Computed values

BaVRuO6 [P312], (11-20) surface, 5.1 Å film
functional: PBEsol
remark: not the ground state
surface energy: 0.25 J m-2

cubic SrCaSn [F4̄3m, #216], (110)-oriented surface, 13.6 Å film
functional: PBEsol
surface energy: 0.61 J m-2

trigonal InSnBi [P3m1, #156], (112̄0)-oriented surface, 5.1 Å film
functional: TM
remark: doubtful: it includes the strain energy of another functional's geometry
surface energy: 0.50 J m-2

cubic Y₂RhPd [Fm3̄m, #225], (110)-oriented surface, 4.8 Å film
functional: r2SCAN
surface energy: 1.10 J m-2

L21 TiPd₂Sn, (110)-oriented surface, 9.0 Å film
functional: TM
remark: doubtful: it includes the strain energy of another functional's geometry
surface energy: 1.67 J m-2

monoclinic Mg₈Pt₂Ni [C2/m, #12], (110)-oriented surface, 4.3 Å film
functional: PBEsol
surface energy: 1.03 J m-2

trigonal HgSbAs [P3m1, #156], (112̄0)-oriented surface, 4.0 Å film
functional: PBEsol
surface energy: 0.28 J m-2

tetragonal Mg₆AuGa [I4/mmm, #139], (100)-oriented surface, 12.3 Å film
functional: PET-MAD-S 1.6 (machine-learned potential)
surface energy: 0.69 J m-2

rhombohedral Cd₄HgSe₂Te₃ [R3m, #160], (010)-oriented surface, 9.0 Å film
functional: PBEsol+D3(BJ)
remark: doubtful: it includes the strain energy of another functional's geometry
surface energy: 0.48 J m-2

monoclinic Hg₂As₃Br [C2/c, #15], (100)-oriented surface, 8.0 Å film
functional: r2SCAN
surface energy: 0.31 J m-2

monoclinic Sr₂Ag₂In [C2/c, #15], (010)-oriented surface, 12.2 Å film
functional: PET-OMat-S (machine-learned potential)
surface energy: 0.58 J m-2

tetragonal Hf₂Zn [I4/mmm, #139], (100)-oriented surface, 9.6 Å film
functional: r2SCAN
surface energy: 2.08 J m-2

rhombohedral LaYSeS [R3m, #160], (112̄0)-oriented surface, 16.1 Å film
functional: rVV10
remark: doubtful: it includes the strain energy of another functional's geometry
surface energy: 1.16 J m-2

tetragonal Sc₅RhAg₄ [P4/mmm, #123], (101)-oriented surface, 9.7 Å film
functional: MACE-MPA-0 (machine-learned potential)
surface energy: 1.23 J m-2

monoclinic TaNb₂W₈ [C2/m, #12], (001)-oriented surface, 13.7 Å film
functional: vdW-DF-cx
remark: doubtful: it includes the strain energy of another functional's geometry
surface energy: 4.08 J m-2

tetragonal W₂Rh₃Zn [P4/mmm, #123], (110)-oriented surface, 7.8 Å film
functional: HSEsol
remark: doubtful: it includes the strain energy of another functional's geometry
surface energy: 3.09 J m-2